Computed values

Sc substituting for Ga at the 180° domain wall on (11-20) in wurtzite GaN, the armchair inversion boundary, charge 0, one defect per 114 Å² of wall, wall moving held flat by LDA on r²SCAN+rVV10 geometries (remark: not checked against measurements) => barrier for the wall to step through the defect (easier direction) 2.071 eV, barrier for the wall to step through the defect (harder direction) 2.071 eV, highest overall climb for the wall to pass the defect (easier direction) 2.428 eV, highest overall climb for the wall to pass the defect (harder direction) 2.437 eV, barrier for the same area of wall without the defect 2.277 eV
missing O atom at the (010) 180° domain wall of ferroelectric orthorhombic HfO2 (space group Pca2₁), with the tetragonal pattern reversed and the polar layers in register, which is locally Pbca, at -2% biaxial strain across the polar axis, charge +2, defect at (0.25, 0.75, 0.25) of the non-polar parent's cell, 3-fold O site, one defect per 52 Å² of wall, wall moving with oxygen crossing the cation plane by r²SCAN on r²SCAN+rVV10 geometries (remark: not checked against measurements; uncorrected for its images' field, which can attract the wall) => barrier for the wall to step through the defect (easier direction) 0.940 eV, barrier for the wall to step through the defect (harder direction) 1.037 eV, highest overall climb for the wall to pass the defect (easier direction) 1.091 eV, highest overall climb for the wall to pass the defect (harder direction) 1.091 eV
missing O atom at the (010) 180° domain wall of ferroelectric orthorhombic ZrO2 (space group Pca2₁), with the tetragonal pattern kept and the polar layers in register, charge 0, defect at (0.25, 0.25, 0.25) of the non-polar parent's cell, 4-fold O site, one defect per 54 Å² of wall, wall moving with oxygen staying in its cation tetrahedron by HSE06 on r²SCAN+rVV10 geometries (remark: not checked against measurements) => barrier for the wall to step through the defect (easier direction) 0.147 eV, barrier for the wall to step through the defect (harder direction) 0.147 eV, highest overall climb for the wall to pass the defect (easier direction) 0.179 eV, highest overall climb for the wall to pass the defect (harder direction) 0.182 eV, barrier for the same area of wall without the defect 0.041 eV
Y in place of Hf at the 180° domain wall on (010) in polar orthorhombic (Pca21) HfO2, with the tetragonal pattern kept and the polar layers in register, at +1% biaxial strain across the polar axis, charge -1, defect at (0, 0, 0) of the non-polar parent's cell, one defect per 53 Å² of wall, wall moving with oxygen staying in its cation tetrahedron by LDA on r²SCAN+rVV10 geometries (remark: not checked against measurements; uncorrected for its images' field, which can attract the wall; may be far too low, as this method favours a form midway through the step) => barrier for the wall to step through the defect (easier direction) 0.022 eV, barrier for the wall to step through the defect (harder direction) 0.162 eV